DFT results

Q: What does HSE06 give for O interstitial near the SiO2/Si3N4 interface (0.5 Å deep in the amorphous SiO2 measured from interface #2, number of Si bonds 2 for charge +2 e and 2 for charge -2 e) (remark: one site in one model; includes a wider rearrangement of the stack; the defect moves or rebonds away from this site; not converged with the cell's size; this method missed its lab check)?
A: The +2/+1 CTL referenced to the VBM of amorphous Si3N4 is 0.17 eV, the CTL (+2/+1) depth below the a-Si3N4 CBM is 4.28 eV, the +2/+1 CTL referenced to the VBM of amorphous SiO2 is 2.50 eV and the CTL (+2/+1) depth below the a-SiO2 CBM is 4.97 eV.

Task: estimate the r2SCAN result for interstitial hydrogen near the interface between amorphous Al2O3 and the underlying amorphous Si3N4 (4.0 Å deep in the amorphous Si3N4 measured from interface #2, number of N bonds 1 for charge +1 e and 1 for charge -1 e) (remark: one site in one model; one charge is only metastable; the H stays a proton, with its electrons on the stack's own atoms; the same calculation in HSE06 missed its lab check).
Answer: +1/0 CTL referenced to the VBM of amorphous Si3N4 4.42 eV and 0/-1 CTL referenced to the VBM of amorphous Si3N4 -0.12 eV